ωB97X-D3(BJ) run on the transition state of the gas-phase ligand exchange Ti(N(CH3)2)2Cl2 + Si2H6 → TiH(N(CH3)2)2Cl + SiH3SiH2Cl, singlet path finished: incipient Si–Cl bond distance = 2.28 Å, MBO(Si···Cl) for the bond being formed = 0.69
ωB97X-V run on initial complex formed by ReCl5 and Si2H6 en route to Re(SiH3)Cl4 and SiH3Cl via gas-phase silylation, triplet finished: Si-Cl bond distance (bond that forms during the reaction) = 3.57 Å, Mayer bond order of the Si–Cl bond formed in the reaction = 0.00
B3LYP-D4/C-PCM run on transition state in the aqueous cleavage of the Si-Cl bond of Si(SiH3)3-Cl (a cluster model of silicon after a halogen's etch) by HF, no further explicit waters, etchant at 1 mol/L, direct path with no adduct; at this point: Si-F forms, Si-Cl breaks and H transfer finished: Si-Cl bond distance (bond to the leaving group) = 2.698 Å, modulus of the imaginary frequency ωi = 231 cm-1, Si···F distance for the bond being formed = 2.237 Å, angle between the forming bond and the leaving-group bond = 65 degrees
ωB97X-D3(BJ) run on the gas-phase protolysis SiH2Cl2 + CH3CH2OH → SiH2ClOCH2CH3 + HCl finished: length of the first reactant's silicon–chlorine bond undergoing reaction = 2.04 Å, Si–Cl Mayer bond order in the first reactant (reacting bond) = 1.18, Hirshfeld atomic charge on silicon in reactant 1 = 0.35 e, length of the reacting H–O bond in the second reactant = 0.96 Å, Mayer bond order in reactant 2 of the H–O bond involved in the reaction = 0.98
ωB97X-D3(BJ) run on gas-phase insertion reaction of SiHCl with SiCl4 giving SiHCl2SiCl3 finished: length of the first reactant's silicon–chlorine bond undergoing reaction = 2.02 Å, Si–Cl Mayer bond order in the first reactant (reacting bond) = 1.25, Hirshfeld atomic charge on silicon in reactant 1 = 0.34 e
ωB97X-D3(BJ) run on reactant complex of the gas-phase oxidative addition CuCp + SiH2Cl2 → Cu(SiH2Cl)CpCl, singlet finished: Si-Cl internuclear distance for the bond broken in going from reactants to products = 2.03 Å, Mayer bond order (MBO) of the Si–Cl bond cleaved during the reaction = 1.19, Cu-Si bond distance (bond that forms during the reaction) = 2.30 Å, Mayer bond order of the Cu–Si bond formed in the reaction = 0.58, Cu-Cl bond distance (bond that forms during the reaction) = 3.36 Å, Mayer bond order of the Cu–Cl bond formed in the reaction = 0.02
ωB97X-D3(BJ) run on gas-phase oxidative addition of SiH2Cl2 to the iridium complex Ir(hfac)(CO)2, yielding Ir(SiH2Cl)(hfac)Cl(CO)2, hfac: hexafluoroacetylacetonate finished: d(Si–Cl) of the broken bond in the product = 3.06 Å, MBO of the broken Si–Cl bond in the product = 0.11, product Ir-Si bond length (bond formed by the reaction) = 2.35 Å, Mayer bond index for the Ir-Si bond formed in the product = 0.86, product Ir-Cl bond length (bond formed by the reaction) = 2.33 Å, Mayer bond index for the Ir-Cl bond formed in the product = 0.77
ωB97X-D3(BJ) run on pre-reactive complex for gas-phase ligand exchange between ZnCl2 and SiH(CH3)3 to form ZnHCl and SiCl(CH3)3, singlet finished: Si-Cl bond distance (bond that forms during the reaction) = 3.86 Å, Mayer bond order of the Si–Cl bond formed in the reaction = 0.00